Simulation summary

formula  case  theory  remark  result
adsorbate-free Cu(111) surface  ordered monolayer of the carboxylic acid C12H24O2 (R-COOH → RCOO* + ½ H2, R = undecyl), 4.55 molecules per nm², 1 per cell  BEEF-vdW on rev-vdW-DF2 geometries  this kind of calculation missed its lab check; such changes were mostly too negative  Φ_coated − Φ_uncoated -0.88 eV
unmodified HfO2(-111) in the monoclinic phase  ordered monolayer of the thiol C12H26S (R-SH → RS* + H*, R = dodecyl, H* on a surface anion), 4.58 molecules per nm², 2 per cell  optB88-vdW on rev-vdW-DF2 geometries  this kind of calculation missed its lab check; such changes were mostly too negative; protons moved, so the layer isn't quite the equation's product  change in work function after coating, taken as the vacuum-level step with band bending neglected -0.71 eV